First-principles data

[HSE06] α-SnS, Zr substituting for Sn (ZrSn), 1/16 substitution: calculated widest band gap in the vicinity of the Fermi level = 0.806 eV, calculated HOMO-LUMO gap = 0.000 eV [measured: undoped SnS (orthorhombic, Pnma): band gap = 1.11 eV (single crystal, 77 K, indirect, optical absorption)]
[PBEsol] monoclinic Ga6Al2P5As3 in Pm, neutral interstitial P (P_{i}), 32-site supercell, all Δμ = 0 relative to the elemental phases: defect formation enthalpy ΔH_f = 2.6 eV